Calculations on L10 NbIr with rev-vdW-DF2 yield an elastic stiffness c33 of 456 GPa, an elastic stiffness c44 of 138 GPa and an elastic stiffness c66 of 49.2 GPa.

With BLYP, we obtain for perovskite sodium trifluoromanganate an orientation-averaged shear modulus G of 24.7 GPa, an aggregate Young's modulus of 65.0 GPa, an orientation-averaged Poisson's ratio of 0.314, an elastic stiffness c11 of 103 GPa, an elastic stiffness c12 of 39.5 GPa and an elastic stiffness c13 of 45.4 GPa.

With DFT (r2SCAN), we obtain for jacobsite (manganous ferrite) a bulk elastic modulus of 172 GPa. As measured, it has a bulk modulus of 185 GPa (spinel).

Calculations on Be2(BO3)(OH) in #61 with revPBE+D3 yield a formation energy per atom of -2.23 eV atom⁻¹.